Computed values

## α-cristobalite SiO₂(101) surface with 4.9 single silanol groups per nm², band of the Hf-O stretch of OH bonded to Hf (one mode per cell) at the reacting site before the step Hf-O-H* + Zr(NMe2)4 → Hf-O-Zr(NMe2)3* + HNMe2 (earlier: HfCl4 binds at O-H and loses Cl as HCl, then H2O replaces the grafted group's Cl with OH, releasing HCl (three times)), computational cell 1.6 nm² in area
DFT-PBEsol results
remark: such values missed their lab check in r2SCAN+rVV10; less sure, as it couples to atoms that were held
ν̃_harm: 700 cm-1